- amorphous In-Zn-O with In:Zn = 1:1, O atom (bonded to 2 In and 2 Zn; 3.27 Å from the defect) (the lower in shift of 2 such) at an O vacancy with one H 4.2 Å away (charge +1; as H on metal; the missing O was bonded to 3 In and 1 Zn; the metals nearest to the vacant site are In at 2.0 Å, In at 2.3 Å, In at 2.5 Å, Zn at 2.6 Å and Zn at 2.6 Å): DFT (r2SCAN) (remark: not checked against measurements; a learned potential made the glass; without the cell's charged background, about 0.2 eV higher per unit of positive charge; with the core hole its sign may differ) initial-state contribution to the O 1s binding energy shift from the average over O atoms in the defect-free film -0.14 eV, initial-state oxygen 1s core-electron binding energy minus that of the same atom without the defect -0.07 eV
- Cl-terminated Si<sub>0.5</sub>Ge<sub>0.5</sub>(100)-(2×1) with one Cl per dimer atom, etch step (*Ge)(*Si)(*SiCl)GeCl + H(g) → (*Si)(*SiCl)GeHCl + *Ge• (H• breaking the Ge-Ge back bond), at a site with one Ge that starts bonded to Cl at 2.16, Si at 2.40, Si at 2.47 and Ge at 2.44 Å, whose 2.44 Å bond breaks, 1.22 nm² cell: HSE06-D3(BJ)//r2SCAN+rVV10 (remark: not checked against measurements; one random arrangement of the alloy) product energy minus the sum of the isolated reactant energies -0.79 eV
- a-InGaZnO (In:Ga:Zn = 10:1:1), O atom (bonded to 3 In and 1 Zn at 1.99 to 2.49 Å), non-defective cell, melt-quench realization 7: HSE06 on r2SCAN geometries (remark: such values missed their lab check; a learned potential made the glass) ¹⁷O NMR quadrupolar coupling parameter C_Q 3.97 MHz
- aqueous equilibrium [Cu(C2H3O2)2]⁻ + C2H3O2⁻ ⇌ [Cu(C2H3O2)3]²⁻, ligand, in any protonation state: acetate: ωB97M-V/SMD//B3LYP-D4 with 12 explicit outer waters plus a DLPNO-CCSD(T) correction found without them (remark: the same calculation in ωB97M-V/SMD missed its lab check; the method's mean absolute error on like measurements is 2.3 log units) log K for binding at 25 °C -2.0
- rutile titanium dioxide, titanium-site gallium neighboring titanium-site gallium, charge -2, atom: Ga with 6 O at 1.95 to 1.99 Å, part of the defect: PBEsol ΔSCF on r2SCAN geometries (remark: such values missed their lab check, which had only other elements) Ga 2p XPS chemical shift vs. Ga on the Ti site (q = -1) -0.03 eV
- the reaction Al(C2H5)2(EtCp)* → Al(C2H5)2* + (EtCp)* on Al-terminated RuAl(100): harmonic transition-state theory on rev-vdW-DF2 (remark: this method missed its lab check on barriers; an adsorbate's ring lies on the surface, and has nearly left its metal; no saddle, and the path may rise further) log10(k<sub>f</sub>/s⁻¹) at 200 °C 11.8, log10(k<sub>f</sub>/s⁻¹) at 300 °C 11.9, log10(k<sub>f</sub>/s⁻¹) at 400 °C 12.1
- rutile germania, germanium-site technetium, charge -1, spin 1, about D2h symmetry, nucleus: Ge with 6 O at 1.83 to 1.93 Å, 2.9 Å from the atom with the most spin, mean of 2 alike: hybrid DFT (HSE06) (remark: the isotropic part lacks core polarization) isotropic ⁷³Ge hyperfine constant 4.77 MHz, ⁷³Ge anisotropic hf coupling A<sub>aniso</sub> (A∥ = A<sub>iso</sub> + 2A_aniso) 0.09 MHz
- a parallel bilayer of CdI2-type ZnCl2 on GaS in AbbA AbC stacking, sites lettered from the bottom, anions in capitals, strained to a common lattice: rev-vdW-DF2 (remark: not checked against measurements) ΔE<sub>stack</sub> (reference: AbbA BcA) 51.78 meV per unit cell, d<sub>int</sub> (distance between the layers' facing atomic planes) 3.670 Å, potential step (top vacuum minus bottom vacuum) 31.8 mV
- a-InGaZnO (In:Ga:Zn = 2:1:2), Zn atom (neighbours O at 1.92, 1.96 and 1.97 Å; H at 1.87 Å; nearest metal In at 2.96 Å; 1.87 Å from the defect) at an O vacancy holding one H (charge +1; as H on metal; the missing O was bonded to 2 In and 1 Zn; nearest metals In at 2.0 Å, Zn at 2.1 Å, In at 2.1 Å, Zn at 2.9 Å and Ga at 3.6 Å): r2SCAN ΔSCF (remark: not checked against measurements; a learned potential made the glass; without the cell's charged background, about 0.2 eV higher per unit of positive charge) Zn 2p chemical shift in binding energy, referenced to the average of all Zn sites in the defect-free film 0.68 eV
- tetragonal SrTiO3 (space group I4/mcm), Os on Ti's site, charge +1, spin 3/2, about C1 symmetry, nucleus: Ti with 6 O at 1.87 to 2.04 Å, 3.93 Å from the atom with the most spin, mean of 3 alike: PBEsol on HSE06 geometries (remark: hardly checked against measurements for such a metal; some of the distortion may be the host's own) ⁴⁷Ti isotropic hyperfine coupling constant 0.78 MHz, ⁴⁷Ti anisotropic hyperfine coupling b (A∥ = a + 2b) -0.10 MHz
- gas-phase ligand exchange Al(CH3CH(CH3)O)(CH3)2 + In(CH3)3 → Al(CH3)3 + In(CH3CH(CH3)O)(CH3)2: collision-limit rate theory on PW6B95-D3(BJ)//ωB97X-D3(BJ) (remark: not checked against measurements; no saddle was found, and the real rate may be far lower) decadic logarithm of an upper limit on the reaction rate constant in cm³ per molecule per second at 100 °C in the high-pressure limit -20.8, decadic logarithm of an upper limit on the reaction rate constant in cm³ per molecule per second at 200 °C in the high-pressure limit -18.5, decadic logarithm of an upper limit on the reaction rate constant in cm³ per molecule per second at 300 °C in the high-pressure limit -17.1, decadic logarithm of an upper limit on the reaction rate constant in cm³ per molecule per second at 400 °C in the high-pressure limit -16.0
- amorphous In-Ga-Zn oxide (In:Ga:Zn = 2:3:1), In atom (bonded to 4 O at 2.01 to 2.10 Å), defect-free, quenched sample 4: DFT (r2SCAN) (remark: such values missed their lab check, which had only other elements; a learned potential made the glass) quadrupole coupling constant C_Q of ¹¹⁵In -315 MHz, quadrupolar asymmetry parameter η<sub>Q</sub> 0.58